First-principles data

| crystal | symmetry | method | result |
|---|---|---|---|
| orthorhombic PbGa2Se2S2 | Cccm, orthorhombic | r2SCAN shifted to the HSE06 gap with spin–orbit coupling | real part of the refractive index for E ∥ a at 589 nm 3.05; refractive index for 589 nm light polarised parallel to the b-axis 3.20; n (E ∥ c, λ = 589 nm) 3.05 |
| Cs2NpO2(SO4)2 | P21/c | r2SCAN shifted to the HSE06 gap | refractive index at 589 nm at 49° to the c axis 1.66; refractive index for 589 nm light polarised parallel to the b-axis 1.67; 589 nm refractive index along an indicatrix axis inclined at 18° to a 1.69 |
| orthorhombic BaNdAgTe2Se | Cmcm, orthorhombic | r2SCAN+rVV10 shifted to the HSE06 gap | real part of the refractive index for E ∥ a at 589 nm 3.24; refractive index for 589 nm light polarised parallel to the b-axis 3.20; n (E ∥ c, λ = 589 nm) 3.06 |
| orthorhombic Rb3AlAs2 | Ibam, orthorhombic | r2SCAN+rVV10 shifted to the HSE06 gap | real part of the refractive index for E ∥ a at 589 nm 3.03; refractive index for 589 nm light polarised parallel to the b-axis 2.85; n (E ∥ c, λ = 589 nm) 2.86 |
| monoclinic C16H14IN5 | P2_1, monoclinic | r2SCAN+rVV10 shifted to the HSE06 gap | refractive index at 589 nm at 33° to the c axis 1.71; 589 nm refractive index along an indicatrix axis inclined at 20° to a 1.83; refractive index for 589 nm light polarised parallel to the b-axis 1.90 |
| monoclinic SrCrO(AsO4) | C2/c, monoclinic | r2SCAN+U shifted to the HSE06 gap | refractive index at 589 nm nearly parallel to a* 1.86; refractive index for 589 nm light polarised parallel to the b-axis 1.90; refractive index at 589 nm at 8° to the c axis 2.03 |
| orthorhombic C10H10N2 | Fdd2, orthorhombic | r2SCAN+rVV10 shifted to the HSE06 gap | real part of the refractive index for E ∥ a at 589 nm 1.55; refractive index for 589 nm light polarised parallel to the b-axis 2.21; n (E ∥ c, λ = 589 nm) 1.90 |
| monoclinic BaCuTaSe4 | P2_1/m, monoclinic | r2SCAN+rVV10 shifted to the HSE06 gap | refractive index at 589 nm at 8° to the c axis 2.88; refractive index for 589 nm light polarised parallel to the b-axis 2.94; refractive index at 589 nm nearly parallel to a* 3.13 |
| trigonal Rb3Bi2Cl9 | P321, trigonal | r2SCAN shifted to the HSE06 gap with spin–orbit coupling | index of refraction at 589 nm for light polarized perpendicular to the c-axis 2.02; n (E ∥ c, λ = 589 nm) 2.03 |
| Rb4SnGeSe6 | P1 | r2SCAN+rVV10 shifted to the HSE06 gap | 589 nm refractive index along an indicatrix axis inclined at 14° to a 2.14; refractive index at 589 nm at 32° to the c axis 2.27; n(589 nm, E nearly ⊥ ac) 2.27 |
| rhombohedral K3Y3PuS8 | R-3m, rhombohedral | r2SCAN+rVV10 shifted to the HSE06 gap | index of refraction at 589 nm for light polarized perpendicular to the c-axis 2.41; n (E ∥ c, λ = 589 nm) 2.10 |
| tetragonal Cs4Pb3F10 | I4/mmm, tetragonal | r2SCAN shifted to the HSE06 gap | index of refraction at 589 nm for light polarized perpendicular to the c-axis 1.70; n (E ∥ c, λ = 589 nm) 1.69 |